When AlPb₂Zr₅ (I4/mcm) is calculated with r2SCAN, the electron occupation of the 6p subshell per lead atom is 3.0 and the Pb 6p-band center vs. E_F (occupied states) is -2.52 eV.

We ran r2SCAN on TiVW₂ (F-43m) and found that its electron occupation of the 3d subshell per titanium atom is 2.9, its Ti 3d-band center vs. E_F (occupied states) is -1.67 eV, its electron occupation of the 3d subshell per vanadium atom is 3.9, its V 3d-band center vs. E_F (occupied states) is -1.59 eV, its electron occupation of the 5d subshell per tungsten atom is 5.1 and its W 5d-band center vs. E_F (occupied states) is -2.29 eV.

We ran r2SCAN on CdGeO3 (C2/c) and found that its electron occupation of the 2p subshell per oxygen atom is 5.1 and its band center ε_2p − E_VBM of occupied O states is -2.49 eV.

We ran r2SCAN on i-MAX Al₃C₃Sc₂W₄ and found that its electron occupation of the 3d subshell per scandium atom is 1.9, its Sc 3d-band center vs. E_F (occupied states) is -2.48 eV, its electron occupation of the 5d subshell per tungsten atom is 4.9, its W 5d-band center vs. E_F (occupied states) is -3.62 eV, its electron occupation of the 3p subshell per aluminum atom is 2.4 and its Al 3p-band center vs. E_F (occupied states) is -3.56 eV.

We ran r2SCAN on La2TaMoN5 (P21) and found that its electron occupation of the 5d subshell per lanthanum atom is 1.4, its La 5d-band center vs. E_F (occupied states) is -4.09 eV, its electron occupation of the 4f subshell per lanthanum atom is 0.2, its La 4f-band center vs. E_F (occupied states) is -3.05 eV, its electron occupation of the 5d subshell per tantalum atom is 2.8 and its Ta 5d-band center vs. E_F (occupied states) is -4.60 eV.

We ran r2SCAN on TbCoSn2 (P-1) and found that its electron occupation of the 5d subshell per terbium atom is 2.2, its Tb 5d-band center vs. E_F (occupied states) is -2.43 eV, its electron occupation of the 3d subshell per cobalt atom is 8.0, its Co 3d-band center vs. E_F (occupied states) is -1.74 eV, its electron occupation of the 5s subshell per tin atom is 1.4 and its Sn 5s-band center vs. E_F (occupied states) is -7.79 eV.

We ran r2SCAN on Pd15PtSn4 (P4/mmm) and found that its electron occupation of the 4d subshell per palladium atom is 9.3, its Pd 4d-band center vs. E_F (occupied states) is -2.73 eV, its electron occupation of the 5d subshell per platinum atom is 9.0, its Pt 5d-band center vs. E_F (occupied states) is -2.63 eV, its electron occupation of the 5s subshell per tin atom is 1.4 and its Sn 5s-band center vs. E_F (occupied states) is -7.78 eV.

When CsScUSe5 (Cmcm) is calculated with r²SCAN+rVV10, the electron occupation of the 5p subshell per cesium atom is 6.0, the band center ε_5p − E_VBM of occupied Cs states is -8.45 eV, the electron occupation of the 3d subshell per scandium atom is 1.6, the electron occupation of the 6d subshell per uranium atom is 2.4, the electron occupation of the 5f subshell per uranium atom is 2.9 and the band center ε_5f − E_VBM of occupied U states is -0.58 eV.